Calculated properties

Lu3CuGeSe7 [P63]; r2SCAN+rVV10; r2SCAN Boltzmann-transport lattice thermal conductivity κl along the best-conducting direction at 300 K: 1.01 W m⁻¹ K⁻¹
orthorhombic BeSiN2 [Pna21], temperature: 300; r²SCAN; r2SCAN Boltzmann-transport lattice thermal conductivity κl along the best-conducting direction at 300 K: 147.63 W m⁻¹ K⁻¹; average lattice thermal conductivity κL at 300 K without isotope scattering (Boltzmann transport equation, r2SCAN): 150.67 W m⁻¹ K⁻¹; four-phonon scattering rate of heat-carrying phonons normalized to their total rate at 300 K (Boltzmann equation, r2SCAN functional): 1.8 %; r2SCAN BTE mean free path Λ50 at 50% thermal conductivity accumulation at 300 K: 194.9 nm; r2SCAN phonon thermal conductivity in the a direction at 300 K from Boltzmann transport theory: 147.26 W m⁻¹ K⁻¹; b-axis lattice thermal conductivity at 300 K from the Boltzmann transport equation with r2SCAN: 140.57 W m⁻¹ K⁻¹
Sr3Ga2As4 [C2/c]; r2SCAN+rVV10; r2SCAN Boltzmann-transport lattice thermal conductivity κl along the best-conducting direction at 300 K: 2.00 W m⁻¹ K⁻¹
CdAlSbTe [Pmn21], temperature: 300; r2SCAN+rVV10; r2SCAN Boltzmann-transport lattice thermal conductivity κl along the best-conducting direction at 300 K: 6.54 W m⁻¹ K⁻¹; average lattice thermal conductivity κL at 300 K without isotope scattering (Boltzmann transport equation, r2SCAN): 5.39 W m⁻¹ K⁻¹; four-phonon scattering rate of heat-carrying phonons normalized to their total rate at 300 K (Boltzmann equation, r2SCAN functional): 18.4 %; r2SCAN BTE mean free path Λ50 at 50% thermal conductivity accumulation at 300 K: 161.9 nm; r2SCAN phonon thermal conductivity in the a direction at 300 K from Boltzmann transport theory: 6.54 W m⁻¹ K⁻¹; b-axis lattice thermal conductivity at 300 K from the Boltzmann transport equation with r2SCAN: 4.29 W m⁻¹ K⁻¹